First-principles data

crystal, system, theory, remark, "ΔEB(O 1s, initial state) with respect to the pristine-film O average [eV]", "O 1s BE shift (initial state only, same atom, defective minus pristine) [eV]"
melt-quenched amorphous InGaZnO4 (quench rate 3 K/ps), "O atom (bonded to 1 Ga and 2 Zn; 3.66 Å from the defect) at an O vacancy (charge +2; the missing O was bonded to 1 In, 1 Ga and 2 Zn; nearest metals Ga at 1.9 Å, In at 2.1 Å, Zn at 2.5 Å, Zn at 2.5 Å and In at 3.7 Å)", r²SCAN, "not checked against measurements; a learned potential made the glass; without the cell's charged background, about 0.2 eV higher per unit of positive charge; with the core hole its sign may differ", -0.18, -0.32